We ran r2SCAN meta-GGA on crawfordite (CNa3O7PSr) (remark: signs depend on the cell's orientation) and found that its second-harmonic coefficient (d23) is -0.32 pm/V, its second-harmonic coefficient (d22) is 0.27 pm/V, its second-harmonic coefficient (d16) is -0.14 pm/V and its second-harmonic coefficient (d14) is -0.03 pm/V.

When ordered Ge0.125Si0.875O2 (space group P3121) is calculated with r2SCAN meta-GGA (remark: signs depend on the cell's orientation), the second-harmonic coefficient (d11) is 0.48 pm/V.

When La2Mo2O9 (space group P1) is calculated with r2SCAN meta-GGA (remark: signs depend on the cell's orientation), the second-harmonic coefficient (d22) is 0.74 pm/V, the second-harmonic coefficient (d32) is -0.69 pm/V, the second-harmonic coefficient (d14) is -0.64 pm/V and the second-harmonic coefficient (d16) is -0.62 pm/V.

When CaN4Sr2W (space group Pmn21) is calculated with r2SCAN meta-GGA (remark: signs depend on the cell's orientation), the second-harmonic coefficient (d33) is -7.65 pm/V, the second-harmonic coefficient (d31) is 4.94 pm/V and the second-harmonic coefficient (d32) is 4.57 pm/V.